Computed values

Compound & System & Functional & Remark & Result \\
\hline
α-cristobalite SiO2(101) with 4.9 Si-CH3 per nm² & etch step (*O)3Si(CH3) + HCl(g) → (*O)3SiCl + CH4(g) (HCl replacing CH3), 1.63 nm² cell & transition-state theory on HSE06-D3(BJ)//r2SCAN+rVV10 with a CCSD(T) cluster correction & r2SCAN+rVV10 missed its lab check on barriers & log₁₀ of the barrier-crossing rate (s⁻¹ per free site) from the gas phase at 25 °C and 1 Torr -31.0; log₁₀ of the barrier-crossing rate (s⁻¹ per free site) from the gas phase at 250 °C and 1 Torr -16.5; log₁₀ of the barrier-crossing rate (s⁻¹ per free site) from the gas phase at 600 °C and 1 Torr -8.8; log10 of the forward rate constant (s⁻¹) at 25 °C, starting from the adsorbed reactant -25.7; log10 of the forward rate constant (s⁻¹) at 250 °C, starting from the adsorbed reactant -9.5; log10 of the forward rate constant (s⁻¹) at 600 °C, starting from the adsorbed reactant -0.9 \\
H-terminated Si(111) with one H per top-layer Si atom & etch step Br2(g) → Br (on a further H) + Br (on a further Si), with the surface's Si-Si and Si-H parted, which frees HBr (the first reaction of Br2 near the Si-Si back bond of (*Si)2SiBr2; once the site has reacted with 1 HBr), 1.15 nm² surface cell & transition-state theory on HSE06-D3(BJ)//r2SCAN+rVV10 & r2SCAN+rVV10 missed its lab check on barriers; another bond may react more easily & log10 r (r in s⁻¹ per free site) from the gas phase at 1 Torr, 25 °C -7.4; log10 r (r in s⁻¹ per free site) from the gas phase at 1 Torr, 250 °C -3.4; log10 r (r in s⁻¹ per free site) from the gas phase at 1 Torr, 600 °C -1.2; base-10 logarithm of the forward rate constant in s⁻¹ at 25 °C, with the adsorbed state as the initial state -3.9; base-10 logarithm of the forward rate constant in s⁻¹ at 250 °C, with the adsorbed state as the initial state 3.0; base-10 logarithm of the forward rate constant in s⁻¹ at 600 °C, with the adsorbed state as the initial state 6.6 \\